Simulation summary

PBEsol run on Cd4Hg3S5Se2 (space group Cm), P_S center (site 4 of 5), on 1 of 15 sublattice sites finished: calculated gap between the highest occupied and lowest unoccupied levels = 0.000 eV
r2SCAN+D3(BJ) run on NbMo2ReS8 (space group Pmm2), neutral Nb_Mo center (site 1 of 2), 24-atom supercell, elemental reference states finished: defect formation enthalpy ΔH_f = -1.99 eV
SevenNet-l3i5 (machine-learned potential) run on SrGe2P2 (space group R-3m), Si substituting for P, 1 in 14 (remark: doubtful: it includes the strain energy of another functional's geometry) finished: substitutional energy = 0.99 eV
mBEEF run on Y2GeCl2 (space group P-3m1), sheet, 2 layers finished: valence band maximum below the vacuum level = 4.53 eV
LDA run on Fe2Ir3Zn (space group P4/mmm) finished: net magnetic moment μ = 0.58 μB/atom
BEEF-vdW run on TiVO4 (space group Pmma), (001) slab, film 9.4 angstroms in thickness finished: DOS within ~0.2 eV of E_F = 0.402 states/eV per atom, spin polarization near the Fermi level = 98.70 %, maximum site-projected spin moment = 1.043 Bohr magnetons
PBEsol run on LaW2Si2C (space group P4/mmm), Bi_Si center, on 1 of 8 sublattice sites finished: DOS within ~0.4 eV of E_F = 0.465 states/eV per atom
MACE-MPA-0 (machine-learned potential) run on FeCo3Ni3 (space group R3m) finished: bulk modulus K = 192 GPa
r2SCAN run on YbHgSn (space group P6_3mc) (remark: doubtful) finished: DOS within ~0.2 eV of E_F = 0.134 states/eV per atom
vdW-DF2 run on Ta2W4CN5 (space group P3m1) finished: DOS within ~0.4 eV of E_F = 0.386 states/eV per atom
PBEsol+DMFT run on Ba2CoN2, (001) film, about 13 Å thick (on the ordered crystal's own axes), with O for the outermost N finished: largest local d moment surviving at long times in the paramagnet = 1.929 Bohr magnetons, largest instantaneous d-electron local moment = 2.093 Bohr magnetons
PBEsol run on ScTa4Fe5 (space group P4/mmm) finished: lowest ω_opt(Γ) (< 0 if imaginary) = 47.22 cm-1